Task: estimate the ωB97M(2)//PBE0-D3(BJ) result for the gas-phase reaction [Zn(NHtBu)2]2 → 2 Zn(NHtBu)2 (remark: not checked against measurements).
Answer: enthalpy change of dissociation at 298 K 161.3 kJ mol⁻¹

Q: What does r²SCAN-D4//PBE0-D3(BJ) give for the gas-phase reaction [BH2(vinyl)]2 → 2 BH2(vinyl) (remark: not checked against measurements)?
A: The enthalpy change of dissociation at 298 K is 137.2 kJ mol⁻¹.

Q: What does PBE0-D3(BJ) give for the gas-phase reaction [Sc(NMe2)3]2 → 2 Sc(NMe2)3 (remark: not checked against measurements)?
A: The enthalpy change of dissociation at 298 K is 248.7 kJ mol⁻¹ and the reaction entropy at 298 K and 1 bar is 194 J/(mol K).

Q: What does PBE0-D3(BJ) give for the gas-phase reaction [Ti(OH)4]2 → 2 Ti(OH)4 (remark: not checked against measurements)?
A: The enthalpy change of dissociation at 298 K is 76.6 kJ mol⁻¹ and the reaction entropy at 298 K and 1 bar is 187 J/(mol K).